Computed values

Q: What does DFT-LDA give for Ga2AlBAs4 (R3m)?
A: The computed direct band gap is 0.228 eV.